First-principles data

SrAl₂P₂ (No. 194), neutral Al-on-P antisite (Al_P), 40 atoms/cell by r2SCAN meta-GGA (remark: doubtful: the moment doesn't fit the electron count, so bands are partly filled on this k-mesh) => net spin magnetisation per cell 1.783 μ_B, largest local magnetic moment (spin contribution) 0.162 μ_B
BaGa₂B₂O₇ (No. 63), neutral Ga monovacancy (V_Ga), 24 atoms/cell by r2SCAN meta-GGA => net spin magnetisation per cell 3 μ_B, largest local magnetic moment (spin contribution) 0.698 μ_B
In₂GaPSb₂ (No. 156), neutral Ga-on-P antisite (Ga_P), 24 atoms/cell by DFT-LDA (remark: doubtful: the moment doesn't fit the electron count, so bands are partly filled on this k-mesh) => net spin magnetisation per cell 0.628 μ_B, largest local magnetic moment (spin contribution) 0.104 μ_B
BaCaMnTe₃ (No. 63), neutral Ca-on-Ba antisite (Ca_Ba), 36 atoms/cell by r2SCAN+rVV10 (remark: not the ground state) => net spin magnetisation per cell 30 μ_B, largest local magnetic moment (spin contribution) 4.459 μ_B
V₄AlSe₈ (No. 216), neutral B in an interstitial position (Bᵢ), 26 atoms/cell by HSE06 hybrid DFT (remark: doubtful) => net spin magnetisation per cell 7 μ_B, largest local magnetic moment (spin contribution) 2.059 μ_B
ordered Cd₀.₅Zn₀.₅S₀.₁₂₅Se₀.₈₇₅ (No. 6), substitutional Tl impurity at the Cd site (Tl_Cd) (site 4 of 4), 1 out of 8 by DFT-LDA (remark: doubtful) => net spin magnetisation per cell 0.183 μ_B, largest local magnetic moment (spin contribution) 0.042 μ_B
LaSF (P4/nmm), P substituting for S, 1 in 8 by DFT-LDA => net spin magnetisation per cell 1 μ_B, largest local magnetic moment (spin contribution) 0.686 μ_B
quadruple perovskite CaCu3Mn4O12 (Im-3), Fe substituting for Mn, 25% Fe by r2SCAN+rVV10 => net spin magnetisation per cell 16 μ_B, largest local magnetic moment (spin contribution) 3.875 μ_B
YAgPd₆O₈ (No. 200), substitutional N impurity at the O site (N_O), 1 out of 16 by PBE0 (remark: doubtful) => net spin magnetisation per cell 1 μ_B
SrCa₂As₂ (No. 164), substitutional Bi impurity at the Ca site (Bi_Ca), 1 out of 12 by r2SCAN+D3(BJ)-ATM (remark: doubtful: the moment doesn't fit the electron count, so bands are partly filled on this k-mesh) => net spin magnetisation per cell 0.778 μ_B, largest local magnetic moment (spin contribution) 0.146 μ_B
SrCa₅S₆ (No. 12), substitutional P impurity at the S site (P_S) (site 2 of 2), 1 out of 24 by r2SCAN+rVV10 => net spin magnetisation per cell 1 μ_B, largest local magnetic moment (spin contribution) 0.606 μ_B
Ba₃SrNb₂O₉ (No. 164), substitutional As impurity at the O site (As_O) (6-fold site), 1 out of 18 by DFT-LDA (remark: doubtful) => net spin magnetisation per cell 0.118 μ_B, largest local magnetic moment (spin contribution) 0.043 μ_B
ordered Mg₀.₅Zn₀.₅S₀.₆₂₅Se₀.₃₇₅ (No. 156), substitutional As impurity at the Se site (As_Se) (site 3 of 3), 1 out of 9 by r2SCAN meta-GGA => net spin magnetisation per cell 1 μ_B, largest local magnetic moment (spin contribution) 0.400 μ_B
LiLa₂FeO₆ (No. 148), substitutional Pd impurity at the Fe site (Pd_Fe), 1 out of 4 by r2SCAN meta-GGA (remark: not the ground state) => net spin magnetisation per cell 10 μ_B, largest local magnetic moment (spin contribution) 2.450 μ_B
YSc2In3N6 (P4/mmm), neutral Sc vacancy, 48-atom cell by r2SCAN meta-GGA (remark: doubtful: the moment doesn't fit the electron count, so bands are partly filled on this k-mesh) => net spin magnetisation per cell 2.556 μ_B, largest local magnetic moment (spin contribution) 0.233 μ_B
zinc-blende SiGe (F-43m), Zn substituting for Si, 1 in 27 by HSE06 hybrid DFT (remark: doubtful) => net spin magnetisation per cell 2 μ_B
BaMg₂MnSe₄ (No. 11), neutral Ba monovacancy (V_Ba), 32 atoms/cell by r2SCAN meta-GGA (remark: doubtful: the moment doesn't fit the electron count, so bands are partly filled on this k-mesh) => net spin magnetisation per cell 1.413 μ_B, largest local magnetic moment (spin contribution) 4.177 μ_B
V₂TiMoS₈ (No. 25), substitutional Pb impurity at the vanadium site (Pb_V) (site 2 of 2), 1 out of 4 by HISS => net spin magnetisation per cell 3.696 μ_B, largest local magnetic moment (spin contribution) 1.297 μ_B
GeCr₂VSe₆ (No. 146), substitutional Ti impurity at the Cr site (Ti_Cr) (site 2 of 2), 1 out of 8 by HSE06 hybrid DFT => net spin magnetisation per cell 26.2 μ_B, largest local magnetic moment (spin contribution) 3.135 μ_B
gadolinium tantalate (GdTaO₄) (No. 13), substitutional Mo impurity at the Ta site (Mo_Ta), x_Mo = 12.5% by r2SCAN meta-GGA => net spin magnetisation per cell 57 μ_B, largest local magnetic moment (spin contribution) 6.933 μ_B
LiYB₄H₁₆ (No. 111), neutral interstitial H (Hᵢ), 44 atoms/cell by r2SCAN+SOC => net spin magnetisation per cell 1 μ_B, largest local magnetic moment (spin contribution) 0.354 μ_B, maximum absolute site-resolved orbital moment m_orb 0.000 μ_B
VAl₄O₇ (No. 63), neutral interstitial O (Oᵢ), 24 atoms/cell by mTASK => net spin magnetisation per cell 4 μ_B, largest local magnetic moment (spin contribution) 2.039 μ_B
In3AlP2As2 (C2), neutral P-on-In antisite (site 2 of 2), 32-atom cell by r2SCAN+D3(BJ)-ATM (remark: doubtful) => net spin magnetisation per cell 0.207 μ_B, largest local magnetic moment (spin contribution) 0.028 μ_B
SnSi₂ (No. 10), substitutional As impurity at the Si site (As_Si) (site 2 of 4), 1 out of 16 by GGA-PBEsol (remark: doubtful) => net spin magnetisation per cell 0.116 μ_B, largest local magnetic moment (spin contribution) 0.017 μ_B